DFT results

According to RPBE//rev-vdW-DF2, CH3 adlayer on the Al/Co-terminated CoAl(110) surface (0.91 nm² of surface per periodic cell) (remark: not checked against measurements; a forced packing, past saturation; the program warned about an electronic state) has an adsorption energy per adsorbate averaged over the adlayer, 12.1 per square nanometre, negative if bound of -0.67 eV.

According to HSE06 on r2SCAN+rVV10 geometries, wurtzite CuI, 180° domain wall, (21-30) wall plane (IDB* model, kink interval 2½ cells, step mechanism: kink motion) (remark: not checked against measurements; a lower form on the path isn't counted) has a DW energy of 88.3 mJ/m² and a domain-wall migration barrier per unit area of 28.8 mJ/m².